Task: estimate the r2SCAN0 result for LiSrF$_3$ [R$\bar{3}$c, #167].
Answer: calculated electronic band gap 11.3 eV

Task: estimate the r2SCAN+rVV10 result for AgRuF7 [P63mc].
Answer: calculated electronic band gap 0.8 eV